Simulation summary

HSE06 on r2SCAN geometries run on amorphous InGaZnO4 quenched at 270 K/ps, In atom (with a share of the trapped electrons; neighbours O at 2.12, 2.15, 2.26 and 2.54 Å; nearest metal Zn at 2.72 Å; 1.92 Å from the defect) at an O vacancy (charge 0; the missing O was bonded to 2 In and 1 Zn; nearest metals Zn at 1.7 Å, In at 1.9 Å, In at 2.4 Å, Zn at 2.9 Å and Zn at 3.1 Å) (remark: such values missed their lab check, which had only other elements; a learned potential made the glass) finished: quadrupole coupling C_Q of ¹¹⁵In = -368 MHz, field-gradient asymmetry η = 0.49